First-principles data

Crystal & Symmetry & observed & Method & Remark & Result \\
\hline
rhombohedral perovskite CsGeI3 & - & band gap = 1.6 eV & r²SCAN+rVV10 & - & calculated electronic band gap 0.83 eV \\
orthorhombic BaErCuSe3 & Cmcm & - & r²SCAN+rVV10 & without LO-TO splitting & top zone-centre optical mode 197 cm^-1 \\